DFT results

monoclinic HfO2 (space group P21/c, No. 14), scandium-tantalum pair (Sc_Hf–Ta_Hf), charge 0, atom: Ta with 7 O at 1.93 to 2.22 Å, part of the defect | PBEsol ΔSCF on r2SCAN geometries (remark: such values missed their lab check, which had only other elements; the frozen core may make Ta's shifts 10 to 20% too large) | Ta 4f BE shift referenced to the tantalum-on-hafnium defect with charge +1 -0.28 eV
TaN(001)/amorphous SiO2/TaN(001) with an excess of 4.0 O atoms nm⁻², Ta atom (bonded to 1 O at 2.04 Å and 5 N at 2.07 to 2.31 Å; bonded to the added O; 2.1 Å into the electrode from the electrode's outer plane) at interstitial O (3.3 Å into the electrode from the electrode's outer plane) in a stack | r2SCAN ΔSCF (remark: atoms' shifts narrowly missed their lab check; one small model of the interface; includes a wider rearrangement of the stack) | Ta 4f core-level shift (CLS) referenced to the same atom in the defect-free cell 0.45 eV